Calculated properties

Compound  System  Functional  Remark  ⁷¹Ga quadrupolar coupling constant C_Q [MHz]
a-InGaZnO4 (low density, 5.53 g/cc)  Ga atom (bonded to 4 O at 1.83 to 1.93 Å), defect-free, quenched sample 4  r2SCAN with semicore states  such values missed their lab check; a learned potential made the glass  22.2